At the r²SCAN level, Cd2MgHg2ZnS6 (space group Cm) (-3% biaxial strain in the (001) plane, other dimensions held) shows a min. optical phonon freq. at Γ (imag. as negative) of 10.25 cm⁻¹, a direction-averaged optical dielectric constant of 5.877 and a polarization-averaged long-wavelength refractive index of 2.424.
According to MACE-MPA-0 (machine-learned potential), HfTiCu (space group No. 129) has a volume of 17 Å³/atom.
At the PET-OMAD-S (machine-learned potential) level, BaScAu2Ga2 (space group No. 164) shows an elastic modulus C44 of 19.03 GPa, a ν_VRH of 0.305, a polycrystalline longitudinal sound velocity of 3.501 km s⁻¹, a polycrystalline shear wave velocity of 1.855 km s⁻¹ and a θD from the mean sound velocity of 218.7 K.
According to LDA, Ta2GeSi3 (space group No. 8) has a calculated band gap Eg of 0.0 eV. Experimentally, TaGe0.5Si1.5 (alloy) has a band gap of 0 eV (metallic, no gap).